Calculations on Li$_{3}$Rh$_{2}$Ga$_{3}$ (R3m) with r²SCAN yield a density of states at the Fermi energy of 0.34 per eV per atom.
With r²SCAN, we obtain for ThPtGa (P$\bar{6}$2m) a Re(ε) at 633 nm of 0.17 and an imaginary part of the relative permittivity at 633 nm of 26.
With r²SCAN, we obtain for Sr$_{3}$In$_{2}$Ga$_{9}$ (Immm) a Ga 4p PDOS per atom integrated over occupied states of 2.2 and a centre of gravity of the occupied Ga 4p states with respect to the Fermi energy of -3.11 eV.
Calculations on CsAmS4 (P4/nbm) with r2SCAN+rVV10 yield an Am spin moment magnitude (with SOC) of 5.74 Bohr magnetons and a total spin magnetic moment with spin-orbit coupling of 5.84 μB per formula unit.